When G-type Ce2Si2O7 is calculated with r2SCAN+U shifted to the HSE06 gap, the RI (long-wavelength limit) is 1.70, the high-frequency dielectric constant is 2.90, the 589 nm refractive index is 1.72, the zero-frequency electronic birefringence Δn(0) is 0.007, the refractive-index anisotropy at 589 nm is 0.007 and the Abbe coefficient is 70. Experimentally, Ce2Si2O7 (phase not stated) has a refractive index of 1.77 (at 589 nm).
We ran r2SCAN+rVV10 on NaGdSe2 [R-3m, no. 166] and found that its conduction-band effective mass parallel to the ab plane is 0.57 m₀ and its electron effective mass along the c axis is 0.74 m₀.
When Pd4Ag3Te [I4/mmm] is calculated with DFT-r2SCAN, the unscreened plasma energy of the conduction electrons is 4.43 eV, the lowest principal unscreened plasma frequency is 3.67 eV, the plasmonic quality factor −ε1/ε2 at 633 nm is 0.29, the αs (opaque sample) is 40 %, the daylight transmittance of a 10 nm film is 28 % and the width of the hyperbolic region is 0.00 eV.
When ZrNi4Au [F-43m] is calculated with DFT-r2SCAN, the imaginary part of the interband dielectric function at 3 eV is 15 and the imaginary part of the interband dielectric function at 5 eV is 8.8.
We ran DFT-r2SCAN on Ta2NiRu [I4/mmm, no. 139] and found that its unscreened plasma energy of the conduction electrons is 5.64 eV, its lowest principal unscreened plasma frequency is 4.22 eV, its lowest plasmon energy is 16.05 eV, its αs (opaque sample) is 36 %, its daylight transmittance of a 10 nm film is 15 % and its width of the hyperbolic region is 0.00 eV.
When Rh4CuGa5 [P4/mmm, no. 123] is calculated with DFT-r2SCAN, the interband ε2 averaged over 800–2500 nm is 37.
When foordite SnNb2O6 is calculated with DFT-HSE06, the computed Eg is 2.50 eV. In the lab, it shows an optical gap of 2.3 eV (powder, diffuse reflectance).
When HfTiMnRh [P4mm] is calculated with DFT-r2SCAN, the volume-normalised absorption cross-section of a small spherical particle in water over 400–700 nm is 9.1 μm²/μm³ and the volume-normalised absorption cross-section of a small spherical particle in water over 700–1350 nm is 4.2 μm²/μm³.
We ran DFT-r2SCAN on SrCaN2 [C2/m, no. 12] and found that its magnetization M is 0.00 μB/atom.
When Y8SnGe3Te4 [R-3m] is calculated with r2SCAN+rVV10, the formation energy is -1.39 eV per atom.
When NaYbP2S6 [P-1, no. 2] is calculated with r2SCAN+rVV10, the magnetization M is 0.03 μB/atom.
We ran DFT-r2SCAN on In5Ga5Bi [P-6m2, no. 187] and found that its indium 5s density of states at the Fermi energy per eV per indium atom is 0.083, its indium 5p density of states at the Fermi energy per eV per indium atom is 0.17, its gallium 4s density of states at the Fermi energy per eV per gallium atom is 0.063, its gallium 4p density of states at the Fermi energy per eV per gallium atom is 0.21, its bismuth 6s density of states at the Fermi energy per eV per bismuth atom is 0.036 and its bismuth 6p density of states at the Fermi energy per eV per bismuth atom is 0.30.
We ran r2SCAN+rVV10 on LiAlI4 [I-4, no. 82] and found that its shear modulus μ is 5.4 GPa, its tensile modulus is 13.7 GPa, its Poisson's ratio (μ) is 0.27, its D_calc is 3.91 g/cc, its modulus of hydrostatic compression is 9.5 GPa and its elastic anisotropy index Aᵁ is 1.7.
When Y2RhPd [P4/mmm, no. 123] is calculated with DFT-r2SCAN, the elastic constant C11 is 127 GPa, the elastic constant C12 is 109 GPa, the elastic constant C13 is 81.9 GPa, the elastic constant C33 is 153 GPa, the elastic constant C44 is 34.0 GPa and the elastic constant C66 is 30.0 GPa.
When Y3Pt12Sn [P4/mmm] is calculated with DFT-r2SCAN, the bulk modulus B0 is 194 GPa.
We ran DFT-r2SCAN on Fe2Ir3 [R-3m, no. 166] (remark: metallic, and in good metals electrons carry most of the heat) and found that its K/G is 1.94, its longitudinal sound velocity is 5.24 km/s, its speed of sound (transverse waves) is 2.89 km/s, its vm is 3.22 km/s, its Debye temperature is 403 K and its glass limit of κ_lat is 1.1 W/mK.